DFT results

Crystal	System	Method	Shortest Si_ads–N_surf bond distance [Å]
Si₂H₆/TiN(100), clean surface	coverage 0.86 per nm², intact	vdW-DF2	1.78